First-principles data

We ran LDA+SOC on Cs$_2$S (P4$_2$/mnm) and found that its theoretical band gap is 0.83 eV.